Formula & System & Functional & Remark & Result \\
\hline
freestanding (100)-oriented ZrO$_{2}$ thin film 7 cation layers thick, cut from the ferroelectric orthorhombic Pca2_1 phase & polar along c, both faces bare & r2SCAN+rVV10 & the same calculation in HSE06 missed its lab check; the k-mesh can miss a band edge & ionisation energy I from bulk E$_{v}$ (mean of top and bottom faces) 7.79 eV \\
slab model of the monoclinic HfO$_{2}$ (110) surface (P21/c, free-standing, 8 cation layers) & substitutional NH on O sites, 3 per side per 38 Å² cell & HSE06 on r2SCAN+rVV10 geometries & not checked against measurements; sensitive to the arrangement of H; the k-mesh can miss a band edge & VBM depth below the mean vacuum level of the two faces 5.21 eV; mean of the top- and bottom-surface EAs 1.10 eV; theoretical E$_{gap}$ (counting any surface states) 4.10 eV \\
a free-standing (-111) film of 5 cation layers cut from monoclinic (P21/c) Hf0.5Zr0.5O2 & Hf and Zr in alternate planes, with 1 × (O replaced by 2 F) on each face per 44 Å² cell & one-shot HSE06 on r2SCAN+rVV10 orbitals and geometries & not checked against measurements; the k-mesh can miss a band edge & ionization energy of the surface with the higher vacuum level 8.21 eV; ionisation energy I measured to the lower of the slab's two vacuum levels 8.12 eV; χ (face with higher E$_{vac}$) 2.61 eV; electron affinity χ at the face with the lower vacuum level 2.53 eV; theoretical E$_{gap}$ (counting any surface states) 5.59 eV \\